Simulation summary

compound; symmetry; case; functional; remark; energy of formation [eV]
VTe2H; R3m; neutral H monovacancy, 28-atom simulation cell, with respect to the elemental phases; PET-OMat-S+D3(BJ) (machine-learned potential); -; 0.01
Sc2SbBi; R-3m; neutral Bi-on-Sb antisite, 28-atom simulation cell, with respect to the elemental phases; rev-vdW-DF2; doubtful: it includes the strain energy of another functional's geometry; 0.52
Ta2WAl; P4/mmm; neutral Ta-on-W antisite, 32-atom cell, from the pure elements; PBEsol; -; -0.05
CaPdSeO6; P312; neutral O vacancy, 27-atom cell, from the pure elements; r2SCAN; -; 2.44